amorphous HfO2 with 6.7 OH per nm², carrying the product of Ru(tmm)(CO)3 → Ru(tmm)(CO)2* + CO, reaction Ru(tmm)(CO)2* + H2 → Ru(tmm)(CO)2(H2) (which leaves the surface), 1.19 nm² cell by optB88-vdW//r2SCAN+rVV10 (remark: not checked against measurements; one patch of a glass that a learned potential made; the reference surface relaxed to a lower form) → saddle-point energy relative to the isolated reactants 0.46 eV, E(adsorbed products) − E(separated reactants) -0.08 eV, overall reaction energy, separated reactants to separated products 0.68 eV, desorption energy E$_{des}$ of the gas-phase product 0.76 eV
TiN(111), with a full layer of F in the places of the next N, reaction F* + Hf(NEtMe)4 → NEtMe* + HfF(NEtMe)3 (Hf(NEtMe)4 = tetrakis(ethylmethylamido)hafnium), 0.93 nm² cell by RPBE//r2SCAN+rVV10 (remark: r2SCAN+rVV10 missed its lab check on barriers; a higher saddle may lie on the way; a structure isn't fully relaxed; crowded by its periodic images) → transition-state energy relative to the adsorbed state 3.30 eV, saddle-point energy relative to the isolated reactants 3.93 eV
bare W(110), reaction [C6H6N]* + MoF6 → F* + [C6H6N]MoF5* at a full inhibitor layer of aniline (bound by aniline → C6H6N* + ½ H2; 2.7 per nm²), 1.48 nm² cell, gas at 10 Pa by transition-state theory on optB88-vdW//r2SCAN+rVV10 (remark: not checked against measurements; an unconfirmed saddle; the product can fall back, so it assumes a further step that takes 1 s; with estimated vibrations) → log10 of the site-normalized net reaction rate in s⁻¹ at 250 °C, with competing channels neglected -3.4, log10 of the site-normalized net reaction rate in s⁻¹ at 400 °C, with competing channels neglected -2.7, log10 of the site-normalized net reaction rate in s⁻¹ at 550 °C, with competing channels neglected -2.5
OH-terminated amorphous SiO$_2$ (4.1 OH nm⁻²), triisobutylaluminium adsorbed on a full inhibitor layer of (dimethylamino)trimethylsilane (bound by SiMe3(NMe2) + H* → SiC3H9* + C2H7N; 2.8 per nm²), less one molecule per cell,, 1.45 nm² cell, gas at 10 Pa by transition-state theory on optB88-vdW//r2SCAN+rVV10 (remark: not checked against measurements; one patch of a glass that a learned potential made; the slab has a lower form; with estimated vibrations) → log10 of the equilibrium fractional coverage of the molecular (non-dissociated) precursor state at 250 °C, ignoring its reactions -4.1